DFT results

The neutral V_Hf defect in CoHfF₆ [#225] (32-atom supercell, referenced to the pure elements) was studied in r²SCAN (remark: doubtful), where its defect formation enthalpy ΔHf equals 13.5 eV. The neutral Vac_C defect (next to 5 Ti and 1 V) in Ti₂VC₂ [#12] (30-atom supercell, referenced to the pure elements) was studied in GGA-PBEsol, where its defect formation enthalpy ΔHf equals 2.0 eV. The neutral Cᵢ defect in NbIr₇ [#225] (Ir-rich limit, 32-atom supercell) was studied in r2SCAN+SOC, where its defect formation enthalpy ΔHf equals 2.1 eV. Within PET-OMat-S (machine-learned potential), the neutral Vac_Ti defect in Ti₂V₈GeSi₅ [#1] (32-atom supercell, referenced to the pure elements) is found to have a defect formation enthalpy ΔHf of 1.9 eV. The neutral Vac_Pt defect (site 1 of 5) in VPt₁₄Zn [#123] (32-atom supercell, referenced to the pure elements) was studied in GGA-PBEsol, where its defect formation enthalpy ΔHf equals 0.8 eV. A neutral Hg-on-Cd antisite (site 1 of 4) in MgCd4HgS6 [Cm] (36-atom cell, from the pure elements) was studied in GGA-PBEsol, where its defect formation enthalpy ΔHf equals 0.9 eV. A neutral Hf vacancy in Hf3Zr3IrSb2 [P31m] (27-atom cell, from the pure elements) was studied in HSE (remark: doubtful: it includes the strain energy of another functional's geometry), where its defect formation enthalpy ΔHf equals 3.0 eV. The neutral V_Ag defect (next to 9 Ag and 3 Se) in Ag₅Se [#189] (Ag-rich limit, 36-atom supercell) was studied in r²SCAN (remark: doubtful), where its defect formation enthalpy ΔHf equals 0.1 eV. Within r²SCAN, the neutral V_Li defect in FrLiMgTe₂ [#119] (25-atom supercell, referenced to the pure elements) is found to have a defect formation enthalpy ΔHf of 3.0 eV. Within GGA-PBEsol, the neutral La_Pt defect (site 1 of 3) in La₂Pt₄GeSi₃ [#115] (30-atom supercell, referenced to the pure elements) is found to have a defect formation enthalpy ΔHf of 2.5 eV. Within GGA-PBEsol, the neutral V_Pt defect (10-fold site) in MoPt₂Ge₃ [#26] (24-atom supercell, referenced to the pure elements) is found to have a defect formation enthalpy ΔHf of 1.6 eV. The neutral V_Te defect (site 2 of 4) in HfZr₂NbTe₈ [#2] (24-atom supercell, referenced to the pure elements) was studied in r2SCAN+D3(BJ), where its defect formation enthalpy ΔHf equals 2.9 eV. A neutral Ir vacancy (site 1 of 2) in RuIr2Co [I-4m2] (32-atom cell, from the pure elements) was studied in MACE-MPA-0 (machine-learned potential), where its defect formation enthalpy ΔHf equals 2.6 eV. The neutral V_Ni defect in NiAg₂Cu₅ [#47] (32-atom supercell, referenced to the pure elements) was studied in r²SCAN, where its defect formation enthalpy ΔHf equals 1.1 eV. The neutral V_La defect (next to 3 As and 3 Sb) in La₆Sb₃As₂Te [#12] (36-atom supercell, referenced to the pure elements) was studied in r2SCAN+SOC (remark: doubtful: it includes the strain energy of another functional's geometry), where its defect formation enthalpy ΔHf equals 5.0 eV. The neutral Liᵢ defect in CdGa₄Bi₄S [#8] (30-atom supercell, referenced to the pure elements) was studied in PET-OMat-S (machine-learned potential), where its defect formation enthalpy ΔHf equals -0.6 eV. The neutral Nᵢ defect in Ag₆Cu [#139] (Cu-rich limit, 35-atom supercell) was studied in r²SCAN, where its defect formation enthalpy ΔHf equals 2.3 eV. The neutral V_P defect in Cr₆AlP [#200] (32-atom supercell, referenced to the pure elements) was studied in BEEF-vdW, where its defect formation enthalpy ΔHf equals 4.3 eV. A neutral Si-on-Ge antisite (site 5 of 5) in Si8Ge5Sn3 [P3m1] (64-atom cell, from the pure elements) was studied in PET-OMat-S (machine-learned potential), where its defect formation enthalpy ΔHf equals 0.1 eV. The neutral S_Te defect (site 3 of 3) in Cd₅ZnS₃Te₃ [#8] (36-atom supercell, referenced to the pure elements) was studied in SCAN+rVV10 (remark: doubtful: it includes the strain energy of another functional's geometry), where its defect formation enthalpy ΔHf equals -0.5 eV. A neutral Ag interstitial in BaAgAuSnSe4 [C2] (32-atom cell, from the pure elements) was studied in r2SCAN+rVV10, where its defect formation enthalpy ΔHf equals 1.3 eV. The neutral Cd_Sn defect in PbCdSn₂Se₄ [#47] (32-atom supercell, referenced to the pure elements) was studied in SevenNet-l3i5 (machine-learned potential), where its defect formation enthalpy ΔHf equals -0.1 eV. The neutral Rh_P defect in La₃Rh₉P₂ [#164] (28-atom supercell, referenced to the pure elements) was studied in r²SCAN, where its defect formation enthalpy ΔHf equals 5.0 eV. The neutral Mo_Se defect (next to 2 Mo and 1 Pt) in a sheet of PtVMoSe₆ (27-atom supercell, referenced to the pure elements) was studied in MS-PBEl (remark: doubtful: it includes the strain energy of another functional's geometry), where its defect formation enthalpy ΔHf equals 3.6 eV.